Cl2O6Pb3Se2 [C2/c, No. 15]; r2SCAN; gap slope with pressure: -98.0 meV/GPa; calculated gap slope with log volume: 2.67 eV; calculated least direct gap slope with log volume: 2.67 eV; hydrostatic bulk modulus: 27.3 GPa
FeGeS [P21/c, No. 14]; r2SCAN; gap slope with pressure: 5.8 meV/GPa; calculated gap slope with log volume: -0.81 eV; calculated least direct gap slope with log volume: -0.63 eV; hydrostatic bulk modulus: 139 GPa
Ba3Mg2Cu2Sb4 [P-3m1]; r²SCAN+rVV10; gap slope with pressure: -14.7 meV/GPa; calculated gap slope with log volume: 0.67 eV; calculated least direct gap slope with log volume: 0.28 eV; hydrostatic bulk modulus: 45.9 GPa
NaSr3Gd(PO4)3F [P-3]; r2SCAN; gap slope with pressure: 53.7 meV/GPa; calculated gap slope with log volume: -4.39 eV; calculated least direct gap slope with log volume: -4.51 eV; log moment slope with log volume: 0.00; hydrostatic bulk modulus: 81.8 GPa